{"compound": "a vacancy of O at the 180° domain wall on (010) in polar orthorhombic (Pca21) Hf0.5Zr0.5O2", "system": "with the tetragonal pattern reversed and the polar layers in register, which is locally Pbca, cations ordered in planes that alternate along c, charge 0, defect at (0.25, 0.25, 0.25) of the non-polar parent's cell, 4-fold O site, one defect per 53 Å² of wall, wall moving with oxygen crossing the cation plane", "method": "HSE06 on r2SCAN+rVV10 geometries", "remark": "not checked against measurements", "migration barrier for the domain-wall step through the defect, easier direction [eV]": 0.894, "Ea for the wall step through the defect, harder direction [eV]": 0.894, "overall DW propagation barrier across the defect site (easier direction) [eV]": 0.894, "overall energy barrier for the domain wall to pass the defect, harder direction [eV]": 0.894, "activation energy for motion of an equal area of pristine domain wall [eV]": 0.849}
{"compound": "V_O at the 180° domain wall parallel to (010) in the polar orthorhombic Pca2₁ phase of HfO2", "system": "Pbca-like wall, tetragonal mode reversed, polar layers in registry, charge state +2, defect at (0.25, 0.75, 0.25) in the nonpolar parent cell, 3-fold coordinated O site, one defect per 106 Å² of wall, wall motion with O passing through the cation plane", "method": "LDA on r2SCAN+rVV10 geometries", "remark": "not checked against measurements; uncorrected for its images' field, which can attract the wall", "migration barrier for the domain-wall step through the defect, easier direction [eV]": 1.453, "Ea for the wall step through the defect, harder direction [eV]": 1.549, "overall DW propagation barrier across the defect site (easier direction) [eV]": 1.871, "overall energy barrier for the domain wall to pass the defect, harder direction [eV]": 1.871}